Calculated properties

dissociation of adsorbed CH into C* and H* on Rh(100); rev-vdW-DF2; breaking C-H bond distance at the TS: 1.39 Å; abs(ν_imag) at the TS, rigid slab: 575 cm⁻¹; net adsorbate charge at the transition state from Bader analysis: -0.50 e; E_ZPE(TS) − E_ZPE(IS): -0.14 eV
loss of one H atom from adsorbed HCOOH to the Ir(111) surface, leaving COOH* and H*, at a CH2CHCH2 precoverage of 2.9 per nm², 1.03 nm² cell; rev-vdW-DF2; breaking C-H bond distance at the TS: 1.19 Å; abs(ν_imag) at the TS, rigid slab: 127 cm⁻¹; net adsorbate charge at the transition state from Bader analysis: -0.48 e; E_ZPE(TS) − E_ZPE(IS): -0.06 eV
reaction Mo(PhEt)2* → Mo(cyclo[C(CHCH3)CHCHCHCHCH])(PhEt)* + H* on Mo(321) precovered with 7.8 H per nm², 1.67 nm² cell, PhEt: ethylbenzene; rev-vdW-DF2; breaking C-H bond distance at the TS: 1.68 Å; abs(ν_imag) at the TS, rigid slab: 736 cm⁻¹; net adsorbate charge at the transition state from Bader analysis: -1.64 e; E_ZPE(TS) − E_ZPE(IS): -0.16 eV
reaction RuCp2* → Ru(cyclo[CCHCHCHCH])(Cp)* + H* on Ru(10-15) precovered with 11.8 H per nm², 1.69 nm² cell; rev-vdW-DF2; breaking C-H bond distance at the TS: 1.64 Å; abs(ν_imag) at the TS, rigid slab: 664 cm⁻¹; net adsorbate charge at the transition state from Bader analysis: -0.46 e; E_ZPE(TS) − E_ZPE(IS): -0.12 eV